{"compound": "α-Al2O3 (0001) (hydroxylated, bridging OH: 15.3 nm⁻²)", "system": "Cl atom (in Cl5Si2; bonded to Si; accepting an H bond from O; Cl-Si 2.19 Å; one of 3 alike) of the adsorbed product of the step O-H* + Si2Cl6 → O-Si(SiCl3)Cl2* + HCl (SiCl3 = trichlorosilyl), surface coverage 0.73 nm⁻²", "method": "r2SCAN+rVV10", "remark": "the product may have lower forms", "H···A hydrogen-bond length (accepted from O) [Å]": 2.18, "z coordinate relative to the highest non-hydrogen atom of the slab without adsorbate [Å]": 2.5}
{"compound": "P42/nmc-phase HfO2 whose cation sites are 3.12% Mg and whose O sites are 1.56% vacant, the vacancies compensating the dopant", "system": "epitaxially strained to the (111) plane of the polar phase at -2% biaxial strain, in its own lowest-energy orientation, single Hf31MgO63 SQS", "method": "PBEsol", "remark": "not checked against measurements; the tetragonal cell is distorted, and is tetragonal only on average", "shortest lattice parameter of the pseudocubic cell [Å]": 5.052, "pseudocubic lattice parameter b_pc, with a_pc ≤ b_pc ≤ c_pc [Å]": 5.055, "long-axis lattice parameter of the pseudocubic cell [Å]": 5.149}